DFT results

orthorhombic TlO(OH) (Pmn2_1, orthorhombic) | r2SCAN | volume 11.3 Å³/atom
Tl4Nb4O13 (Pmma) | r2SCAN | volume 14.3 Å³/atom